Calculated properties

When a threefold-coordinated Si atom with one dangling bond and three O neighbours, near the interface between SiO2 and Si(110) (4.3 Å into the amorphous SiO2 from interface 2, total charge 0, reaction: Si• + H2O → Si-OH + H) is calculated with HSE (remark: one path at one site in one model; an end point may not be fully relaxed; the climb out of an intermediate well exceeds this barrier; more than one step, with one saddle converged; not checked against measurements), the back-reaction barrier, Eb,rev is 0.67 eV.
We ran DD-PBE0 on HSE06 geometries on a defect pair of a vacant Mg site and a B dopant on a Mg site in B1 magnesium monoxide (charge 0, spin 1/2, about Cs symmetry, nucleus: Mg with 6 O at 2.03 to 2.14 Å, 2.14 Å from the atom with the most spin, mean of 2 alike, the lower in isotropic coupling's size of 2 such) (remark: HSE06, which gave the structure, may spread the hole too far; the isotropic part lacks core polarization) and found that its isotropic part of the ²⁵Mg hyperfine tensor is 1.85 MHz and its anisotropic ²⁵Mg hyperfine coupling constant b (A∥ = a + 2b) is -0.25 MHz.
We ran r²SCAN on a defect pair of a vacant Al site and a Ca dopant on an Al site in wurtzite aluminium nitride [P6_3mc, #186] (net spin moment: 1 μB for charge -1, 2 μB for charge -2, metastable defect configuration for charge -2) (remark: the spin is unsure; a lower electronic state was found; the pair isn't bound at some charges; such values missed their lab check) and found that its full width at half maximum of the emission band at 0 K for hole capture at charge -2 is 0.59 eV.
We ran rev-vdW-DF2 on CHOH on N(CH3)2-precovered Mo(110) (4.5 N(CH3)2/nm²) (lateral cell area: 1.12 nm²) (remark: this method missed its lab check on clean surfaces) and found that its ΔE_form with CH4, H2O and H2 gases as the energy reference is 1.24 eV.
When an O atom (neighbours Ga at 1.83 Å (which has 4 O), Zn at 1.95 Å (4 O), Zn at 2.04 Å (4 O), Zn at 2.10 Å (5 O)) in amorphous gallium-zinc oxide (1:5 Ga:Zn) (melt-quench model no. 2, without defects, 1 eV smearing, energy calibration from the experimental ZnO peak position) is calculated with r²SCAN with a full core hole (remark: such values missed their lab check; a learned potential made the glass), the oxygen K-edge XAS onset (0.25 Mb cross-section threshold) is 532.41 eV, the O K-edge XAS centroid (528–548 eV) is 539.03 eV, the O K-edge XANES peak energy (peak 1 of 4) is 535.1 eV, the O K-edge absorption peak energy (2nd of 4 peaks) is 537.2 eV, the O K-edge XAS peak energy E_peak (3rd of 4) is 542.5 eV and the position of the 4th of 4 absorption peaks at the O K edge is 546.1 eV.
We ran RPBE//r²SCAN+rVV10 on the etch step (*GeH)(*Si)2SiH + F2(g) → (*Si)2SiHF + *GeHF (F2 breaking the Si-Ge dimer bond) on Si0.5Ge0.5(100)-(2×1), with one H on each dimer atom (at the Si that starts bonded to H at 1.49, Si at 2.35, Si at 2.36 and Ge at 2.46 Å, whose 2.46 Å bond breaks, 1.22 nm² cell) (remark: not checked against measurements; one random arrangement of the alloy) and found that its product energy minus the sum of the isolated reactant energies is -6.22 eV.
When Sn-substituted InAlP2 (P-4m2, 6.25% of Al atoms replaced, dopant density 6.8×10²⁰ cm⁻³) (ordered alloy, periodic dopants in charge state q = 0, undoped lattice parameters from r2SCAN, w/o SOC) is calculated with HSE06 on r²SCAN geometries (remark: not checked against measurements; other states lie between the host-like edges), the calculated energy gap change due to doping, between the band edges of host character is -0.008 eV and the energy separation of filled and empty bands in the doped crystal at the calculated k-points is 0.178 eV.
We ran RPBE on rescaled PBEsol geometries on an open-type step running in the [11-2] direction on the (111) facet with nitrogen termination of cubic titanium(III) nitride [Fm-3m, #225] ((243) vicinal surface, unreconstructed, single-layer step, terrace 8.9 Å, second-lowest edge termination in PBEsol at midway chemical potentials, lowest-coordinated atom N with 2 neighbours, zero net excess relative to bulk and terraces) (remark: such dipoles came out smaller than the few measured ones) and found that its electric dipole moment of one repeat length of step (positive for work function change ΔΦ < 0) is 0.745 D.
We ran r²SCAN on Si diffusion in bulk bcc W (remark: this method missed its lab check) and found that its Em of the substitutional Si–W vacancy pair is 2.02 eV.
When the etch step (*Ge)(*GeH)GeF2 → the surface without it + GeF2(g) (GeF2 leaving; once the site has reacted with 1 HF) on H-terminated Ge(110) (one H per surface Ge atom) (1.36 nm² slab model) is calculated with RPBE//r²SCAN+rVV10 (remark: r2SCAN+rVV10 missed its lab check on barriers), the Ea is 1.14 eV and the transition-state energy relative to the adsorbed products is 1.03 eV.
We ran PW6B95-D3(BJ)//ωB97X-D3(BJ) on the prereaction complex for gas-phase formation of Mo(CH3O)I3 and HI from MoI4 and CH3OH by protonolysis (on the triplet surface) (remark: not checked against measurements) and found that its relative enthalpy at 298 K (vs. separated reactants) is -55.0 kJ/mol.
When 2H-phase MoTe2 (P63/mmc) with 3.12% V-for-Mo substitution (dopant concentration 4.1×10²⁰ cm⁻³) (layered bulk, neutral dopants in a periodic supercell, undoped r2SCAN+rVV10 lattice parameters, without SOC) is calculated with TASK on r²SCAN+rVV10 geometries (remark: not checked against measurements), the valence-band shift ΔEv relative to the undoped crystal, aligned at the host cores is 0.056 eV, the Bloch spectral weight of the VB edge is 91 %, the V character of the VBM is 6.5 %, the conduction-band shift ΔEc relative to the undoped crystal, aligned at the host cores is 0.019 eV, the spectral weight retained by the conduction band edge is 99 % and the V character of the CBM is 2.1 %.
When a defect pair of an Y dopant on a La site and an Y dopant on a La site in hexagonal lanthanum sesquioxide [P-3m1, #164] (charge +1, spin 1/2, about Cs symmetry, nucleus: La with 7 O at 2.33 to 2.93 Å, 2.93 Å from the atom with the most spin) is calculated with HSE (remark: the isotropic part lacks core polarization), the lanthanum-139 principal hyperfine constant closest to zero is 3.07 MHz, the middle eigenvalue of the ¹³⁹La hyperfine interaction tensor (ordered by absolute value) is -3.65 MHz and the principal ¹³⁹La hyperfine coupling of largest magnitude is -3.91 MHz.
We ran GGA-PBEsol on Ru substituting for Sc at the coincidence interface of Al3Sc(111) with Ru(0001) (solute coverage 1 atom per 0.87 nm², 3:13 coincidence cell, 16.1° rotation, Ru strained 2.7% and 2.7%) (remark: not checked against measurements; an idealized interface, with no sites tried inside the Ru) and found that its segregation energy at the most stable site, relative to a substitutional site in bulk Al3Sc (negative = favorable segregation) is -1.28 eV.
When migration of the Ar interstitial in tetragonal AlTiN2 [I4_1/amd, #141] (at rest Ar takes a site of N and pushes that atom out, at the highest saddle for diffusion within the (001) plane, Ar next to 2 Al and 4 N and 2 Ti, host Al/N displaced off the lattice sites) is calculated with r²SCAN, the Bader charge on Ar is -0.28 e and the argon atomic volume V from Bader partitioning is 12.2 Å³.
We ran LAK on r²SCAN geometries on a Zn atom (bonded to 4 O; to 5 O without the defect; 3.29 Å from the defect) at an O vacancy holding one H (charge +1; as H on metal; the missing O was bonded to 2 Ga and 1 Zn; nearest metals Ga at 1.8 Å, Zn at 2.0 Å, Ga at 2.8 Å, Zn at 3.3 Å and Ga at 3.5 Å) in a-InGaZnO (In:Ga:Zn = 1:3:2) (remark: such values missed their lab check; a learned potential made the glass; includes a lasting rearrangement of the glass) and found that its C_Q(⁶⁷Zn) is -41.0 MHz.